First-principles data

P21/c HfO2 containing clusters of neighboring substitutional Ce atoms at an overall cation fraction of 12.5%, Hf28Ce4O64 cell at its equilibrium lattice parameters
functional: HSE06
remark: not checked against measurements
calculated bandgap (counting any defect levels): 4.08 eV

a-SiO2 (4.1 OH/nm²), inhibitor layer of methanesulfonic acid (bound by MeSO3H + OH* → CH3SO3* + H2O), in-plane cell area 1.45 nm²
functional: rev-vdW-DF2//r2SCAN+rVV10
remark: r2SCAN+rVV10 missed its lab check on layers' densities and losses; one patch of a glass that a learned potential made; the slab has a lower form
differential reaction energy per molecule between coverages of 0 and 0.7 nm⁻²: -0.40 eV
differential reaction energy per molecule between coverages of 0.7 and 1.4 nm⁻²: -0.10 eV
differential reaction energy per molecule between coverages of 1.4 and 2.1 nm⁻²: -0.11 eV
differential reaction energy per molecule between coverages of 2.1 and 2.8 nm⁻²: -0.02 eV
differential reaction energy per molecule between coverages of 2.8 and 3.4 nm⁻²: -0.05 eV
differential reaction energy per molecule between coverages of 3.4 and 4.1 nm⁻²: 0.74 eV

amorphous InGaZnO4 of low density (4.75 g/cm³), O atom (bonded to 1 In, 1 Ga and 1 Zn at 1.83 to 2.08 Å), defect-free, quenched sample 1
functional: r²SCAN
remark: such values missed their lab check; a learned potential made the glass
¹⁷O quadrupole coupling constant (C_Q): 4.44 MHz
ηQ: 0.49

MoSi2 (I4/mmm, tetragonal), Pt-on-Mo substitution (Pt_Mo), rich limits from the elemental reference phases or the onset of spontaneous vacancy formation, neglecting secondary compound phases
functional: r²SCAN
remark: not checked against measurements; may not be converged with the cell's size
defect formation energy of dissolved Pt, Mo-rich chemical potentials, bulk Pt reference: 2.19 eV
defect formation energy of dissolved Pt, Si-rich chemical potentials, bulk Pt reference: 0.78 eV